## saddle point for gas-phase formation of Ti(GeH2I)I3 from TiI4 and GeH2 by insertion, S = 0 pathway, step 2 of 2
ωB97X-D3(BJ) results
imaginary frequency magnitude: 39 1/cm
total Hirshfeld charge of the reactant 1 fragment: -0.07 e

## amorphous In-Ga oxide (In:Ga = 2:1), In atom (neighbours O at 2.08, 2.13, 2.16 and 2.20 Å; H at 1.99 Å; nearest metal Ga at 3.04 Å; 1.99 Å from the defect) at an O vacancy holding one H (charge +1; as H on metal; the missing O was bonded to 4 In; nearest metals In at 2.1 Å, In at 2.1 Å, In at 2.4 Å, In at 2.5 Å and Ga at 3.4 Å)
LAK ΔSCF on r2SCAN geometries results
remark: not checked against measurements; a learned potential made the glass; without the cell's charged background, about 0.2 eV higher per unit of positive charge
EB(In 3d) − ⟨EB(In 3d, defect-free film)⟩: 0.40 eV

## wurtzite aluminium nitride (P63mc, no. 186), Ir atom occupying an Al lattice site (IrAl), charge -2, spin 1, about C3v symmetry, nucleus: Al with 4 N at 1.82 to 1.91 Å, 3.48 Å from the atom with the most spin, mean of 3 alike
DD-PBE0 on HSE06 geometries results
²⁷Al quadrupolar coupling constant: -5.67 MHz
Voronoi spin population of the atom: 0.004 electrons

## adsorbate-free hexagonal-phase La2O3(0001), ordered monolayer of the carboxylic acid C9H18O2 (R-COOH → RCOO* + H*, R = octyl, H* on a surface anion), packing density 2.99 molecules/nm², 2 per supercell
rev-vdW-DF2 results
remark: includes a rearrangement of the surface
number of tail bonds in the gauche conformation: 0 per cell
average number of bonds between adsorbate and surface, Nb: 4 per molecule
mean molecule–substrate oxygen–lanthanum bond distance: 2.77 Å

## amorphous InGaZnO_x (In/Ga/Zn molar ratio 1/4/1), O atom (neighbours Ga at 1.90 Å (which has 4 O), Zn at 1.99 Å (3 O), Zn at 2.12 Å (4 O), Ga at 2.34 Å (4 O); 2.42 Å from the defect) at an O vacancy (charge +1; the missing O was bonded to 2 Ga and 1 Zn; nearest metals Ga at 1.7 Å, Zn at 1.7 Å, Ga at 2.9 Å, Ga at 3.1 Å and Ga at 3.3 Å)
LAK on r2SCAN geometries results
remark: a learned potential made the glass; this form is never the stable one in HSE06
spin-up minus spin-down s-electron count in the atomic PAW sphere: 0.017 electrons
p-projected spin density integrated over the atomic PAW sphere: 0.122 electrons

## Ge-Ge scission by HF2⁻(aq) (Ge model cluster: Ge(OH)2F-GeH3), 1 M etchant, 3 more waters treated explicitly, associative channel
LC-ωPBE-D3(BJ)/SMD//B3LYP-D4 results
remark: this method missed its lab check; in ωB97M-V/SMD it lies below a neighboring minimum, so is no barrier from that side
free energy of the H-transfer transition state TS4 relative to the isolated reactants at 25 °C: 130.6 kJ mol⁻¹

## CHCHCHCHCHO(ads) → CHCHCHCHCO(ads) + H(ads) on the Pt(111) surface
r2SCAN+rVV10//rev-vdW-DF2 results
remark: not checked against measurements
energy change of the surface reaction, each species adsorbed on its own: -0.64 eV

## Al(CH3)3–Cl bond-breaking step Al(CH3)3Cl* → Al(CH3)3* + Cl* on Al-terminated D023-ZrAl3(110)
optB88-vdW//rev-vdW-DF2 results
remark: this method puts whole depositions too far uphill
energy change of the surface reaction, each species adsorbed on its own: -0.55 eV

## O out-diffusion at Si-terminated PtSi(011), b shortest, c longest axis, 1.3 O atoms/nm², from the most stable site 2.37–4.73 Å below the surface to the most stable one up to 2.37 Å below
r2SCAN+rVV10 + harmonic transition-state theory on rescaled rev-vdW-DF2 geometries and vibrations results
remark: not checked against measurements
log₁₀ rate constant (s⁻¹) at 200 °C: 4.4
log₁₀ rate constant (s⁻¹) at 300 °C: 5.9
log₁₀ rate constant (s⁻¹) at 400 °C: 6.9

## amorphous InGaZnO_x (In/Ga/Zn molar ratio 5/1/6), O atom (bonded to 2 Ga and 1 Zn; 1.93 Å from the defect) at interstitial H (charge -1; as a hydroxyl; nearest metals Zn at 2.6 Å, In at 2.7 Å, Ga at 2.8 Å, In at 2.9 Å and In at 2.9 Å)
HSE06 on r2SCAN geometries results
remark: such values missed their lab check; a learned potential made the glass; it may ionize in a larger cell; metals trap two of the electrons, and in HSE06 such forms are almost never as stable as charge +1
C_Q(¹⁷O): 5.01 MHz

## a-In-Zn-O (cation ratio In:Zn = 5:1), H atom (neighbours In at 1.91 Å (which has 4 O), In at 1.96 Å (5 O); nearest O at 2.62 and 2.71 Å) at an O vacancy holding one H (charge 0; as H on metal; the missing O was bonded to 4 In; nearest metals In at 1.8 Å, In at 2.4 Å, In at 2.7 Å, In at 2.7 Å and Zn at 3.4 Å)
LAK on r2SCAN geometries results
remark: not checked against measurements; a learned potential made the glass; it may ionize in a larger cell; this form is never the stable one in HSE06
¹H isotropic hyperfine coupling constant: 62.6 MHz
¹H HFCC (smallest-magnitude principal component): 60.3 MHz
principal ¹H hyperfine coupling constant of intermediate magnitude: 60.4 MHz
largest-magnitude eigenvalue of the ¹H hyperfine matrix: 67.1 MHz

## aqueous-phase indium–arsenic bond oxidation of In(OH)2(H2O)-AsH2 (a model cluster for InAs) with H2O2 as the oxidizing agent and H3O⁺ present, stepwise oxidation by 1 molar preassociated etchant with 3 added explicit waters
ωB97M-V/C-PCM//B3LYP-D4 results
remark: this method missed its lab check; probably too high, as this functional overestimates saddles with a long O-O bond; includes the metal's uptake of water; the metal may hold too few waters
ΔG_TS1 vs. separate reactants (As-O forms, O-O breaks, 25 °C): 30.4 kJ mol⁻¹

## Si dangling bond (Si₂Ge back-bonds) near the interface of HfO2/SiO2 with Si0.5Ge0.5(001) strained to the Si lattice, 0.6 Å into the Si0.5Ge0.5 from interface 4, the lower (001) face of Si0.5Ge0.5 against SiO2, total charge +1, reaction: Si-H + H on an anion → bare Si + H2
HSE06 results
remark: one path at one site in one model; this method missed its lab check
activation energy of the reverse reaction: 0.34 eV

## Si(100)-(2×1):H (one H per dimer atom), reaction Si-H* + Ta(NtBu)(NEt2)3 → Si-Ta(NtBu)(NEt2)2* + HNEt2 (ligand exchange on a hydrogen-ended surface), cell area 1.18 nm²
transition-state theory on r2SCAN+rVV10 results
remark: not checked against measurements; crowded by its periodic images; the products lie above the transition state
decadic logarithm of the unimolecular rate constant (s⁻¹) for reaction of the adsorbed complex at 100 °C: 3.0
decadic logarithm of the unimolecular rate constant (s⁻¹) for reaction of the adsorbed complex at 200 °C: 5.1
decadic logarithm of the unimolecular rate constant (s⁻¹) for reaction of the adsorbed complex at 300 °C: 6.5
decadic logarithm of the unimolecular rate constant (s⁻¹) for reaction of the adsorbed complex at 400 °C: 7.4

## Rh–ring bond cleavage in adsorbed Rh(cyclo[C(CHCH3)CHCHCHCH]) on Rh(100), giving Rh* and cyclo[C(CHCH3)CHCHCHCH]*
harmonic transition-state theory on r2SCAN+rVV10//rev-vdW-DF2 results
remark: the same calculation in rev-vdW-DF2 missed its lab check on barriers; DFT didn't follow the whole path
lg(k_rev/s⁻¹) at 300 °C, site-normalised, unit coverages: 6.2

## calcium- and titanium-codoped wurtzite GaN, with 8.33% and 8.33% of cation sites occupied, respectively, (0001) film with εxx = εyy = -2% in the film plane, one Ga40Ca4Ti4N48 SQS supercell, all dipoles reversed together via the layered hexagonal structure
r2SCAN results
remark: the same calculation in r2SCAN+rVV10 missed its lab check; real films switch at far lower fields
intrinsic Ec from the steepest slope of the path (forward): 43.5 MV/cm
Ec (intrinsic, max. path slope, backward): 44.4 MV/cm